Computed values

Crystal; Case; Functional; Remark; 0/-1 trap level above the valence band edge of 4H-SiC [eV]; 0/-1 defect level measured down from the conduction-band bottom of 4H-SiC [eV]; Thermodynamic charge-state transition energy (0/-1) measured from the valence band top of amorphous SiO₂ [eV]; CTL (0/-1) depth below the a-SiO₂ CBM [eV]
C_i near the SiO₂/4H-SiC(0001) and (000-1) interfaces (structure model 3); 0.6 Å into amorphous SiO₂ from interface 2, C face (000-1) of 4H-SiC against SiO₂, bonded to 1 C + 1 O at charge +2 and to 1 C + 1 H + 1 O + 1 Si at charge -2; HSE06 hybrid DFT; "one site in one model; one charge is only metastable; includes a wider rearrangement of the stack; a charge may be bound only by the small cell; this method missed its lab check"; 3.72; -0.59; 6.34; 1.13